Simulation summary

the reaction CH3C(O)CHCHCHCHCH* → CH2C(O)CHCHCHCHCH* + H* on Mo(110) by r2SCAN+rVV10//rev-vdW-DF2 (remark: not checked against measurements) => ΔE_rxn (species adsorbed separately) -0.69 eV
the aqueous equilibrium [Pt(NH3)(H2O)3]²⁺ + NH3 ⇌ [Pt(NH3)2(H2O)2]²⁺ + H2O by r2SCAN-D4/SMD//B3LYP-D4 with no outer waters (remark: the same calculation in ωB97M-V/SMD missed its lab check; the method's mean absolute error on like measurements is 8.8 log units) => log₁₀ K_bind (25 °C) 16.2
pristine (0001) facet of Ru, ordered monolayer of the thiol C8H18S (R-SH → RS* + ½ H2, R = octyl), 4.54 molecules per nm², 2 per cell by optB88-vdW on rev-vdW-DF2 geometries (remark: not checked against measurements) => average reaction energy per adsorbate (uncoated surface and gas as reference, negative = favourable) -2.92 eV
Si-N bond scission by aqueous NH₃ in Si(OH)₃-N(SiH₃)₂ (a model cluster for Si3N4), 3 further explicit waters, etchant at 1 mol/L, associative path by r2SCAN-D4/SMD//B3LYP-D4 (remark: this method missed its lab check; the change with temperature is unreliable; ωB97M-V's Si-N barriers are far below those from measured etch rates) => log10 of the reaction rate per bond in 1/s from the Eyring equation at 80 °C with 1 M etchant -4.7